Calculated properties

crystal	symmetry	system	functional	remark	result
Hf₂OCl₅	#139	biaxial ε∥ = +2%, (001) plane	r²SCAN	doubtful	E_strained − E_unstrained 9.638 meV/atom
strontium peroxide (SrO₂)	#62	biaxial ε∥ = +1%, (010) plane	PBEsol	-	E_strained − E_unstrained 1.228 meV/atom; mean in-plane stress σ∥ (positive = tensile) 1.275 GPa
Ta4Rh	I4/m	-1.5% biaxial strain in the (001) plane	PET-MAD-S 1.6 (machine-learned potential)	-	E_strained − E_unstrained 4.919 meV/atom; mean in-plane stress σ∥ (positive = tensile) -3.239 GPa
Mn₂FePtPd₂	#99	+3% [110] uniaxial strain	MACE-MPA-0 (machine-learned potential)	not the ground state	E_strained − E_unstrained 4.676 meV/atom; uniaxial stress (tension positive) 3.245 GPa
MgCu2SiSe4	Pmn21	+4.5% biaxial strain in the (010) plane	r²SCAN	doubtful	E_strained − E_unstrained 29.64 meV/atom
Cu₂HgSiSeS₂Te	#8	+2% [001] uniaxial strain	SevenNet-l3i5 (machine-learned potential)	-	E_strained − E_unstrained 1.280 meV/atom; uniaxial stress (tension positive) 0.927 GPa
RuNi₂Pt₂Pd	#123	biaxial ε∥ = +1%, (001) plane	PET-OMat-S (machine-learned potential)	-	E_strained − E_unstrained 2.151 meV/atom; mean in-plane stress σ∥ (positive = tensile) 2.463 GPa
Ag₂GeTe₃	#36	biaxial ε∥ = -3%, (100) plane	r²SCAN	-	E_strained − E_unstrained 11.42 meV/atom; mean in-plane stress σ∥ (positive = tensile) -1.868 GPa
hexagonal tungsten(VI) oxide	#191	biaxial ε∥ = +1%, (11-20) plane	PET-OMat-S (machine-learned potential)	-	E_strained − E_unstrained 4.312 meV/atom; mean in-plane stress σ∥ (positive = tensile) 4.378 GPa
WAlO₄	#65	+0.75% [010] uniaxial strain	PET-OMAD-S (machine-learned potential)	-	E_strained − E_unstrained 0.734 meV/atom; uniaxial stress (tension positive) 2.959 GPa
Mn3WO6	R-3	-1% uniaxial strain along [11-20]	PET-OMat-S (machine-learned potential)	not the ground state	E_strained − E_unstrained 0.471 meV/atom; uniaxial stress (tension positive) -1.208 GPa
Bi₃SbSeTe₅	#160	biaxial ε∥ = +2%, (0001) plane	rev-vdW-DF2	-	E_strained − E_unstrained 5.062 meV/atom; mean in-plane stress σ∥ (positive = tensile) 1.199 GPa
SrTa4O11	P6322	-1% uniaxial strain along [1-100]	MACE-MPA-0 (machine-learned potential)	-	E_strained − E_unstrained 0.368 meV/atom; uniaxial stress (tension positive) -0.892 GPa
In₃GaPAs₃	#156	biaxial ε∥ = +0.75%, (0001) plane	r²SCAN	-	E_strained − E_unstrained 1.202 meV/atom; mean in-plane stress σ∥ (positive = tensile) 1.002 GPa
CoNi₄Cu₃	#10	biaxially strained by +2% in the (001) plane, cell otherwise fixed	HSE06	doubtful	E_strained − E_unstrained 8.843 meV/atom; mean in-plane stress σ∥ (positive = tensile) 5.591 GPa
Nb₅Ag	#65	+1.6% [001] uniaxial strain	SevenNet-l3i5 (machine-learned potential)	-	E_strained − E_unstrained 0.680 meV/atom; uniaxial stress (tension positive) 0.752 GPa
Ti3Ru2Ir	I4/mmm	-1.2% biaxial strain in the (001) plane	CHGNet 0.3.0 (machine-learned potential)	-	E_strained − E_unstrained 1.038 meV/atom; mean in-plane stress σ∥ (positive = tensile) -0.967 GPa
TaMo₈	#139	biaxial ε∥ = +1.5%, (100) plane	EAM (force field)	-	E_strained − E_unstrained 10.06 meV/atom; mean in-plane stress σ∥ (positive = tensile) 6.673 GPa
delafossite copper gallium oxide	-	[1-100], [0001] shear strain component = +2.25%	SOGGA11	-	E_strained − E_unstrained 0.668 meV/atom; shear stress 0.776 GPa
Sc₄C₃	#220	biaxially strained by +1.5% in the (001) plane, cell otherwise fixed	r²SCAN	-	E_strained − E_unstrained 4.823 meV/atom; mean in-plane stress σ∥ (positive = tensile) 3.806 GPa
zinc telluride (ZnTe)	#136	[110], [001] shear strain component = +1.5%	PET-OMat-S (machine-learned potential)	-	E_strained − E_unstrained 0.389 meV/atom; shear stress 0.271 GPa
TiSn₃S₆Se₂	#5	biaxial ε∥ = -0.8%, (100) plane	PET-OMat-S (machine-learned potential)	-	E_strained − E_unstrained 0.593 meV/atom; mean in-plane stress σ∥ (positive = tensile) -0.492 GPa
Zr₃AlC	#221	biaxial ε∥ = +0.5%, (001) plane	PET-OMat-S (machine-learned potential)	-	E_strained − E_unstrained 0.751 meV/atom; mean in-plane stress σ∥ (positive = tensile) 1.310 GPa
Sr₄NbSb₃O₁₄	#8	biaxially strained by +2% in the (001) plane, cell otherwise fixed	PBEsol	-	E_strained − E_unstrained 10.12 meV/atom; mean in-plane stress σ∥ (positive = tensile) 5.883 GPa
Mn3Sn	Fm-3m	-4.5% uniaxial strain along [001], other dimensions held	OFR2	not the ground state; doubtful	E_strained − E_unstrained 15.08 meV/atom; uniaxial stress (tension positive) -6.897 GPa
ordered In₀.₇₅Ga₀.₂₅As	#38	biaxially strained by +4.5% in the (001) plane, cell otherwise fixed	PBEsol	-	E_strained − E_unstrained 40.97 meV/atom; mean in-plane stress σ∥ (positive = tensile) 4.670 GPa
ordered Bi₂Se₁.₅Te₁.₅	#160	+1.6% [11-20] uniaxial strain	BEEF-vdW	-	E_strained − E_unstrained 1.352 meV/atom; uniaxial stress (tension positive) 0.776 GPa
Pt₆AgAu	#123	biaxial ε∥ = -3%, (001) plane	r2SCAN-L	doubtful	E_strained − E_unstrained 19.16 meV/atom
L12 Fe3Ga	Pm-3m	+1.5% uniaxial strain along [111]	MACE-MPA-0 (machine-learned potential)	-	E_strained − E_unstrained 1.957 meV/atom; uniaxial stress (tension positive) 3.395 GPa
ZrCo5NiGe6	Cmm2	+1% biaxial strain in the (010) plane	MACE-MPA-0 (machine-learned potential)	-	E_strained − E_unstrained 2.913 meV/atom; mean in-plane stress σ∥ (positive = tensile) 3.396 GPa
Sn₂Te₃	#166	biaxial ε∥ = +3.6%, (0001) plane	r2SCAN+rVV10	doubtful	E_strained − E_unstrained 12.43 meV/atom
tetragonal copper cadmium germanium selenide	-	-1.2% [110] uniaxial strain	SOGGA	-	E_strained − E_unstrained 0.715 meV/atom; uniaxial stress (tension positive) -0.809 GPa